{"compound": "InGaZnO₄ (amorphous, quench rate = 3 K/ps)", "system": "Zn atom (bonded to 3 O and 1 H; to 4 O without the defect; 1.93 Å from the defect) at an O vacancy holding one H (charge +1; as H on metal; the missing O was bonded to 1 Ga and 3 Zn; nearest metals Ga at 1.8 Å, Zn at 1.9 Å, Zn at 2.9 Å, Zn at 3.1 Å and Ga at 3.3 Å)", "method": "LAK on r2SCAN geometries", "remark": "such values missed their lab check; a learned potential made the glass; includes a lasting rearrangement of the glass", "electric quadrupole interaction constant C_Q(⁶⁷Zn) [MHz]": 30.7}